crystal	symmetry	case	functional	remark	In 3d BE shift referenced to the same crystallographic site in the pristine host [eV]	In 3d core-level binding energy shift relative to the average over In sites in the perfect crystal [eV]
InGaZnO4	P2/m	oxygen divacancy (V_O–V_O), Ga and Zn ordered in rows, charge +2, on the O site with 1 Zn at 1.98 Å and 3 In at 2.15 to 2.17 Å, atom: In with 4 O at 2.16 to 2.30 Å, 2.0 Å from the defect	HSE06 ΔSCF on r2SCAN geometries	such values missed their lab check, which had only other elements	0.62	0.60